Calculated properties

| crystal | space group | case | method | remark | surface formation energy [J/m2] | experiment |
|---|---|---|---|---|---|---|
| tetragonal Cr₂Tl | I4/mmm | (100) surface plane, 6.1 Å thick film | DFT (PBEsol) | doubtful | 1.14 | - |
| orthorhombic GeNiSiTi | Pmn2₁ | (100) surface plane, 7.6 Å thick film | MACE-MPA-0 (machine-learned potential) | - | 1.31 | - |
| trigonal MnNiTe₂ | P-3m1 | (10-10) surface plane, 7.0 Å thick film | DFT (PBE) | - | 0.35 | - |
| CaF2 | Pnma | (010) surface, 8.9 Å film | DFT (r2SCAN) | - | 0.77 | CaF2 (Fm-3m): surface energy 0.45 J/m² (298 K) |